Within harmonic transition-state theory on r²SCAN+rVV10//rev-vdW-DF2, the reaction SiH2I2* → SiH2I* + I* on Co/Si-terminated CoSi(100) precovered with 2.6 acac per nm² (1.56 nm² cell, acac: acetylacetonate) (remark: the same calculation in rev-vdW-DF2 missed its lab check on clean surfaces' barriers; the layer rearranges into a higher form than its reference, and a lower one may exist; the slab's lower magnetic state isn't used) is found to have a log10 of the reverse rate coefficient in s⁻¹ per surface site at 300 °C, for unit coverages of the reacting species of 10.2. Within r²SCAN+rVV10, the reaction Ca-O + H2 → Ca-H + H-O of one molecule with one Ca-O bond in a-CaMgSi2O6 (product configuration, at one 2.31 Å Ca–O bond chosen for a low transition state, attacked Ca bonded to 6 O, leaving O bonded to 1 Si and 2 Ca at 108° and 132° to it) (remark: a learned potential made the glass; other bonds change too; the attacked bond doesn't fully break) is found to have a net Bader charge of the calcium atom under attack of 1.63 e, a net atomic charge of the leaving O from Bader analysis of -1.54 e, a Bader effective charge of the attacking H atom from the molecule of -0.74 e and a net atomic charge of the transferred H from Bader analysis of 0.66 e. An O atom (bonded to 3 Ga; 3.41 Å from the defect) at an O vacancy (charge 0; the missing O was bonded to 3 Ga; nearest metals Ga at 1.5 Å, Ga at 1.7 Å, Ga at 2.4 Å, Ga at 3.1 Å and Ga at 3.4 Å) in amorphous Ga-Zn oxide (Ga:Zn = 5:1) was studied in LAK on r²SCAN geometries (remark: such values missed their lab check; a learned potential made the glass), where its C_Q (e²qQ/h) of ¹⁷O equals 4.54 MHz. Within r²SCAN molecular dynamics, the recoil ejection of HfF4 from the surface of rearranged form of amorphous HfO2 with F, then modified (O replaced by 2 F: 2.5 per nm²) (kick along the outward normal to the group HfF4 as a whole with ligands that it shared with its neighbours, which has 1 Hf-F, 1 Hf-O and 3 F-Hf bonds to the surface and whose Hf lies 1.86 Å below the highest atom, 1.19 nm² cell at 0 K, one trajectory after a recoil of 9.157 eV) (remark: may be off, as the trajectory didn't conserve energy well; a learned potential made the glass) is found to have a peak force opposing HfF4 ejection of 5.39 eV/Å, an upward displacement of the HfF4 at maximum restoring force of 0.71 Å, an outgoing polar angle θ_out of HfF4 at the point of escape of 36 °, a surface-parallel component of the HfF4 translational energy at escape of 0.40 eV, an internal kinetic energy of HfF4 at the moment of escape of 0.32 eV and an E_kin of the slab at the instant the ejected HfF4 clears the surface of 1.90 eV.